{"compound": "IrRh2NiAl4", "space_group": "No. 166", "method": "vdW-DF-cx", "mean density of states in a window of roughly ±0.4 eV centred on E_F [states/eV per atom]": 0.479}
{"compound": "NbW3S3Se5", "space_group": "No. 6", "system": "neutral native Nb interstitial (Nb_i), 24 atoms per supercell", "method": "HSE06", "remark": "doubtful: the cells may differ in a second way, such as a distortion that only some of them made, so their differences needn't come from the stated change", "mean density of states in a window of roughly ±0.4 eV centred on E_F [states/eV per atom]": 0.210}
{"compound": "Pt5Se7Te3", "space_group": "No. 1", "method": "r2SCAN+rVV10", "mean density of states in a window of roughly ±0.4 eV centred on E_F [states/eV per atom]": 0.278}
{"compound": "TaAu5", "space_group": "No. 38", "method": "PBEsol", "mean density of states in a window of roughly ±0.4 eV centred on E_F [states/eV per atom]": 0.497}
{"compound": "Ca5Ge3", "space_group": "No. 140", "system": "Al-for-Ge substitution (Al_Ge) (9-fold site), 1 of 12 replaced", "method": "r²SCAN", "mean density of states in a window of roughly ±0.4 eV centred on E_F [states/eV per atom]": 0.407}
{"compound": "La3Ga3Al8", "space_group": "No. 71", "method": "SG4", "mean density of states in a window of roughly ±0.4 eV centred on E_F [states/eV per atom]": 0.360}
{"compound": "BaMg6Ga4", "space_group": "No. 187", "system": "neutral Ga vacancy defect (Vac_Ga) (9-fold site), 33 atoms per supercell", "method": "rev-vdW-DF2", "mean density of states in a window of roughly ±0.4 eV centred on E_F [states/eV per atom]": 0.353}
{"compound": "BaPt2Zn2", "space_group": "No. 139", "system": "neutral native Pt interstitial (Pt_i), 25 atoms per supercell", "method": "r2SCAN+SOC", "mean density of states in a window of roughly ±0.4 eV centred on E_F [states/eV per atom]": 0.350}
{"compound": "NbSe4", "space_group": "C2/c", "method": "PBEsol", "mean density of states in a window of roughly ±0.4 eV centred on E_F [states/eV per atom]": 0.270}
{"compound": "InNiSn", "space_group": "F-43m", "method": "HSE06", "mean density of states in a window of roughly ±0.4 eV centred on E_F [states/eV per atom]": 0.289}
{"compound": "Ta2Ru3Pd3", "space_group": "No. 47", "method": "LDA", "mean density of states in a window of roughly ±0.4 eV centred on E_F [states/eV per atom]": 0.748}
{"compound": "Ni3In", "space_group": "No. 221", "system": "Pt-for-Ni substitution (Pt_Ni), 1 of 24 replaced", "method": "HSE06", "remark": "doubtful: the cells may be in different spin or electronic states, so their differences needn't come from the stated change", "mean density of states in a window of roughly ±0.4 eV centred on E_F [states/eV per atom]": 0.343, "electron spin polarization in an energy window around E_F [%]": -23.35, "net μ_spin per cell [Bohr magnetons]": 11.94, "largest single-site spin moment (m_max) [Bohr magnetons]": 0.762}